Simulation summary

Task: estimate the r2SCAN+SOC result for monoclinic C14H16CdN2O6 in P21/c, monoclinic.
Answer: spin-orbit-induced spin splitting in the valence band 0.00 meV, coefficient α of the SOC-induced valence-band spin splitting 0.00 eV Å, energy separation of the spin-split conduction bands 0.00 meV and coefficient α of the linear-in-k spin splitting in the conduction band 0.00 eV Å

Task: estimate the r2SCAN+SOC result for WO(P2O7) in Pnma.
Answer: spin-orbit-induced spin splitting in the valence band 0.00 meV, coefficient α of the SOC-induced valence-band spin splitting 0.00 eV Å, energy separation of the spin-split conduction bands 0.00 meV and coefficient α of the linear-in-k spin splitting in the conduction band 0.00 eV Å